Simulation summary

* GeSi$_9$ (I-4): PET-OMAD-S (machine-learned potential) (remark: without LO-TO splitting) highest Γ-point phonon frequency 499 cm⁻¹
* ScPt$_2$In (P4/mmm): PET-MAD-S 1.6 (machine-learned potential) volume per atom 18 Å3/atom
* LaAg$_2$Al$_2$ (I4/mmm): DFT-LDA volume per atom 20 Å3/atom
* Ca2CuO3 (Immm), +1% biaxial strain in the (100) plane: HSE frequency of the lowest Γ-point optical mode (negative values denote imaginary frequencies) 158.3 cm⁻¹
* GaAl$_6$N$_3$As$_4$ (C2/m): PET-OMat-S (machine-learned potential) G$_{Hill}$ 42.59 GPa, VRH Young's modulus 107.7 GPa, polycrystalline Poisson's ratio ν (Hill average) 0.264, longitudinal sound speed in the polycrystalline material 5.577 km/s, isotropic aggregate V$_S$ 3.158 km/s, elastic Debye temperature θ$_D$ 415.6 K
* tetragonal GeO$_2$, uniaxially strained by -2% along [001]: r²SCAN mean ε$_{trans}$ 0.682 %
* Li4SnSiS6 (Cm): GGA-PBEsol total (electronic + ionic) dielectric constant 8
* rhombohedral BN, at 3 GPa: r²SCAN+rVV10 (V − V$_0$)/V$_0$ -5.732 %
* Sc$_3$As$_2$S (Immm), at 20 GPa: HSE frequency of the lowest Γ-point optical mode (negative values denote imaginary frequencies) 115.8 cm⁻¹
* Pb$_3$SnSTe$_3$ (R3m), uniaxially strained by -1% along [0001]: r²SCAN+rVV10 calculated minimum direct band gap 0.596 eV
* OsHCl$_6$ (C2/m), at 2 GPa: r²SCAN0 net spin moment 0.0 Bohr magnetons per atom
* RbHBrI (Pm): RPA@r²SCAN formation energy -1.1 eV per atom